DFT (PBEsol) gives a neutral Y vacancy (V_Y) (next to 3 P and 2 Se) in Y₈P₄Se₃ [C2/m] (30-atom supercell, referenced to the pure elements) a defect formation energy of 3.44 eV.
HSE06 hybrid DFT gives Pb₃Sn₂S₃Te₂ [Cm] a calculated band gap of 0.44 eV.
r2SCAN meta-GGA gives a neutral Ag vacancy (V_Ag) in a sheet of AgBrCl (periodic cell with 36 atoms) a density of states within about 0.4 eV of the Fermi level of 0.694 states/eV per atom.
DFT-LDA predicts that a substitutional Ge impurity at the Te site (Ge_Te) in CdI2-type HfTe₂ (1 out of 18) (remark: doubtful: it includes the strain energy of another functional's geometry) has a substitution energy of 2.14 eV.
MS0 predicts that the Ag₃Sn(100) surface [I4/mmm] (thickness t = 6.3 Å) has a density of states within about 0.2 eV of the Fermi level of 0.401 states/eV per atom.
r2SCAN meta-GGA gives Ca₃Cu₄Si₂ [C2/m] a lattice constant a of 10.84 Å, a lattice constant b of 4.052 Å and a lattice constant c of 8.578 Å.
DFT (PBEsol) gives neutral antisite Pd on the Sn sublattice (Pd_Sn) in Pd₂CuSn [P4/mmm] (32-atom supercell, referenced to the pure elements) a defect formation energy of 0.54 eV.
vdW-DF gives a two-dimensional (2D) nanosheet of Co₂NiTe₆ [P3̄1m] (number of layers: 2) a density of states within about 0.2 eV of the Fermi level of 0.485 states/eV per atom.